Q: What does r2SCAN meta-GGA give for AgPb (space group Pm-3m)?
A: The cell volume per atom is 23.7 Å³/atom.

Task: estimate the DFT (PBE) result for rhombohedral In7 Ni4 Sb1 (space group R3m) (-1.2% biaxial strain parallel to (0001)).
Answer: perpendicular strain ε_⊥ along the (0001) normal 1.198 %